Compound, Space group, Case, Theory, Remark, Theoretical minimum direct band gap [eV], lab value
B1 rubidium chloride, -, using the r2SCAN-rVV10 relaxed structure, GLLB-SC, -, 9.76, band gap = 8.2 eV (NaCl type)
CsGdTe3Zn, Cmcm, using the r2SCAN-rVV10 relaxed structure, r²SCANh, -, 2.29, "band gap = 2.12 eV (orthorhombic, approximate)"
monazite-type lanthanum orthovanadate, -, -, HSE06, -, 5.37, -
KI, Fm-3m, on the r2SCAN+rVV10 structure, "G0W0@r²SCAN, plus r²SCAN's shift by spin-orbit coupling", -, 6.27, band gap = 6.34 eV
CsCl-type CsAu, Pm-3m, -, vdW-DF3-opt2, -, 1.54, -
Cs2Sb, Pnma, -, "HSE06, corrected for spin-orbit coupling", it relaxed far from the starting structure, 0.54, -
CdCs2Ge3S8, P212121, using the r2SCAN-rVV10 relaxed structure, HSE06, -, 3.42, band gap = 3.38 eV (orthorhombic)
B1 sodium bromide, -, -, RPBE, -, 4.16, band gap = 7.5 eV (NaCl structure)